Q: What does r2SCAN+rVV10 give for AgLiCl2 [P63mc]?
A: The net magnetic moment μ is 0.00 Bohr magnetons per atom.